Calculated properties

[HSE06+D3(BJ)] an O vacancy with added F near the interface of amorphous HfO2 on monolayer WSe2, 2.0 Å into the amorphous HfO2 from interface 1 (remark: one site in one model; the defect moves or rebonds away from this site; includes a wider rearrangement of the stack; a lower structure may be missing; not checked against measurements): binding energy (positive if bound) relative to interstitial F 5.5 Å into the amorphous HfO2 (Fermi level at the VBM of monolayer WSe2) = 2.76 eV, binding energy (positive if bound) relative to interstitial F 5.5 Å into the amorphous HfO2 (Fermi level at mid-gap of monolayer WSe2) = 2.76 eV, binding energy (positive if bound) relative to interstitial F 5.5 Å into the amorphous HfO2 (Fermi level at the CBM of monolayer WSe2) = 2.76 eV